Calculated properties

Task: estimate the DFT-PBEsol result for Ba$_2$SrTi$_3$O$_9$ (space group Cmmm) (biaxially strained by +1% in the (001) plane).
Answer: maximum first-shell bond length around barium 2.861 Å and ε$_{zz}$ (z normal to the (001) plane) -0.644 %

Q: What does DFT-PBEsol give for tetragonal GeO$_2$ (biaxially strained by +2.4% in the (001) plane)?
A: The ε$_{zz}$ (z normal to the (001) plane) is -1.353 %.